First-principles data

HgAs2 (P41212, #92), temperature: 600, bands: hse06, carriers: electrons, doping: 19 / phonons at Γ and the response to a field (r2SCAN) / low-frequency dielectric constant used as input to AMSET: 23.0 / ħω_po: 8 meV